tetragonal Pd6ScLa (space group P4/mmm), neutral scandium-on-palladium antisite (Sc_Pd) (next to 8 Pd and 4 Sc), pure-element reservoirs, 32-atom supercell by r2SCAN (remark: doubtful) => E_f -0.75 eV
monoclinic Zn2Mg7Ca3 (space group C2/m), neutral hydrogen interstitial defect (H_i), pure-element reservoirs, 36-atom supercell by r2SCAN (remark: doubtful: the cell, or its vacuum, may be too small for this result) => E_f -0.41 eV
cubic AlRh7 (space group Fm-3m), neutral missing rhodium atom (v_Rh) (next to 2 Al and 10 Rh), 32-atom cell, Al-rich growth conditions by PET-MAD-S 1.6 (machine-learned potential) => E_f 1.76 eV
tetragonal In2AgNb (space group P4/mmm), neutral native niobium interstitial (Nb_i), pure-element reservoirs, 32-atom supercell by PBEsol => E_f 4.58 eV
tetragonal Y2SiSe (space group P4/mmm), neutral missing yttrium atom (v_Y) (next to 4 Se and 2 Si), pure-element reservoirs, 32-atom supercell by HSE06 (remark: doubtful: it includes the strain energy of another functional's geometry) => E_f 4.42 eV
orthorhombic GaIn2BAs4 (space group Pmm2), neutral oxygen interstitial defect (O_i), pure-element reservoirs, 32-atom supercell by BLYP (remark: doubtful: it includes the strain energy of another functional's geometry) => E_f -2.07 eV
trigonal ZrHf2S4Se2 (space group P3m1), neutral native sulfur interstitial (S_i), pure-element reservoirs, 36-atom supercell by LDA (remark: doubtful: it includes the strain energy of another functional's geometry) => E_f 0.23 eV
tetragonal La8SiBi5 (space group I-4), neutral native silicon interstitial (Si_i), pure-element reservoirs, 28-atom supercell by BEEF-vdW (remark: doubtful: it includes the strain energy of another functional's geometry) => E_f -0.11 eV
KNbO3 (space group Amm2), neutral F interstitial, 30-atom cell, from the pure elements by LDA (remark: doubtful: it includes the strain energy of another functional's geometry) => E_f 0.21 eV
SnBr2 (space group P63/m), neutral Br interstitial, 36-atom cell, Sn-rich by r2SCAN (remark: doubtful: it includes the strain energy of another functional's geometry) => E_f 2.46 eV
CdZn3STe3 (space group Pm), neutral Te vacancy (site 6 of 6), 32-atom cell, from the pure elements by PBEsol => E_f 3.14 eV
triclinic KMgH9C2O10 (space group P-1), neutral lithium interstitial defect (Li_i), pure-element reservoirs, 46-atom supercell by PBEsol => E_f 1.11 eV
tetragonal AgLaOSe (space group P4/nmm), neutral missing silver atom (v_Ag), pure-element reservoirs, 32-atom supercell by LDA (remark: doubtful: it includes the strain energy of another functional's geometry) => E_f 0.78 eV
rhombohedral Pb2NaCsBr6 (space group R3), neutral missing bromine atom (v_Br) (site 2 of 2), pure-element reservoirs, 30-atom supercell by HSE06 (remark: doubtful: it includes the strain energy of another functional's geometry) => E_f 2.93 eV
tetragonal Ni9TiSi2 (space group P4/mmm), neutral missing titanium atom (v_Ti), pure-element reservoirs, 48-atom supercell by LDA (remark: doubtful: it includes the strain energy of another functional's geometry) => E_f 4.55 eV
trigonal CoRuSrO6 (space group P312), neutral missing oxygen atom (v_O), pure-element reservoirs, 27-atom supercell by AM05 (remark: doubtful: it includes the strain energy of another functional's geometry) => E_f 2.28 eV